According to r2SCAN with half a core hole, an O atom (neighbours Ga at 1.83 Å (which has 4 O), Zn at 1.91 Å (4 O), Zn at 1.94 Å (4 O), Zn at 2.50 Å (5 O)) in amorphous mixed oxide of indium, gallium and zinc in the atomic proportions 1:1:2 (quenched sample #1, defects: none, rearranged to lower energy, broadening: 1 eV, energy calibration: measured ZnO peak) (remark: not checked against measurements; a learned potential made the glass) has a peak cross-section of the O K-edge absorption (1st of 3 peaks) of 1.27 Mb, a peak cross-section of the O K-edge absorption (2nd of 3 peaks) of 0.47 Mb and a peak cross-section of the O K-edge absorption (3rd of 3 peaks) of 0.44 Mb.

At the transition-state theory on rev-vdW-DF2//r2SCAN+rVV10 level, the reaction GeH4(g) → GeH3* + H* (dissociative adsorption; GeH3 goes to the Si atom and H to the Ge atom) at two bonded surface atoms (bare Si and bare Ge) on otherwise H-terminated Si(110) (surface cell area 1.25 nm²) (remark: r2SCAN+rVV10 missed its lab check on barriers; a lower path may exist; one fragment hasn't reached its own site) shows a log10 of the rate of crossing the barrier in s⁻¹ (from the gas at 1 Torr, per free site, 400 °C) of 1.0, a log10 of the rate of crossing the barrier in s⁻¹ (from the gas at 1 Torr, per free site, 600 °C) of 1.6, a log10 of the rate of crossing the barrier in s⁻¹ (from the gas at 1 Torr, per free site, 800 °C) of 2.0, a log10 of the rate of crossing the barrier in s⁻¹ (from the gas at 1 Torr, per free site, 1000 °C) of 2.3, a log10 of the rate constant of crossing the barrier in s⁻¹ (from the adsorbed state, 400 °C) of 8.3 and a log10 of the rate constant of crossing the barrier in s⁻¹ (from the adsorbed state, 600 °C) of 9.3.